Ag$_2$Cd$_2$Mg(31-1) slab (space group C2/m, no. 12) by r²SCAN (remark: perhaps lowered by a distortion) => specific surface energy 0.8 J/m^2
KCu4Se3 (space group P4/mmm), (103) surface by r²SCAN (remark: perhaps lowered by a distortion) => specific surface energy 0.3 J/m^2
B2 strontium telluride(211) slab by r²SCAN+rVV10 => specific surface energy 0.5 J/m^2
GaGeO$_3$(2-1-11) slab (space group P-31m, no. 162) by r²SCAN (remark: perhaps lowered by a distortion) => specific surface energy 1.2 J/m^2
Pt$_2$SnY(11-20) slab (space group P6$_3$/mmc, no. 194) by r²SCAN+rVV10 => specific surface energy 1.6 J/m^2
Au$_2$BaSb$_2$(110) slab (space group P2$_1$/m, no. 11) by r²SCAN+rVV10 => specific surface energy 0.7 J/m^2
NbSSe(0001) slab (space group P-3m1, no. 164) by r²SCAN+rVV10 => specific surface energy 0.2 J/m^2
cerium(IV) germanate (CeGeO$_4$) (space group I4$_1$/amd, no. 141), (100) surface by r²SCAN => specific surface energy 0.7 J/m^2